Pu2O3 (space group P-3m1) by HSE06 (remark: doubtful) → electronic density of states near the Fermi level (within about 0.2 eV) 0.361 states/eV per atom, spin polarization near the Fermi level 100 %
Rb2LiNiF6 (space group Fm-3m) by r²SCAN → electronic density of states near the Fermi level (within about 0.2 eV) 0.431 states/eV per atom, spin polarization near the Fermi level 100 %, largest local spin magnetic moment μ_spin 0.981 μB
hexagonal Ni3N, -3% strain along [11-20], no Poisson relaxation by r²SCAN → electronic density of states near the Fermi level (within about 0.2 eV) 0.541 states/eV per atom, strain energy E_s 9.383 meV/atom, uniaxial stress (+ tensile, − compressive) -10.69 GPa
hexagonal Zr6AlGaP (space group P-6) by HSE06 → electronic density of states near the Fermi level (within about 0.2 eV) 0.607 states/eV per atom
Nb2CoAl4 (space group Cm) by HSE06 → electronic density of states near the Fermi level (within about 0.2 eV) 0.228 states/eV per atom, spin polarization near the Fermi level 11.43 %, largest local spin magnetic moment μ_spin 1.862 μB
trigonal TaMoSi2C4 (space group P3m1), at 6 GPa by SCAN → electronic density of states near the Fermi level (within about 0.2 eV) 0.380 states/eV per atom
SrCa3Cu4 (space group P3m1), +2% uniaxial strain along [1-100] by LDA → electronic density of states near the Fermi level (within about 0.2 eV) 0.527 states/eV per atom
trigonal HfVS3Te (space group P3m1), (0001) biaxial strain, ε = -3% by r²SCAN+rVV10 → electronic density of states near the Fermi level (within about 0.2 eV) 0.365 states/eV per atom, spin polarization near the Fermi level 65.25 %, largest local spin magnetic moment μ_spin 1.554 μB, strain energy E_s 18.12 meV/atom, average in-plane normal stress (+ tensile, − compressive) -4.555 GPa